RbCrSe2O8 [P-3] by HSE06 (remark: doubtful) → electron effective mass 3.65 mₑ
Cd<sub>4</sub>SnSiO<sub>8</sub> [P2/m], external pressure of 1.5 GPa by optB88-vdW → electron effective mass 0.15 mₑ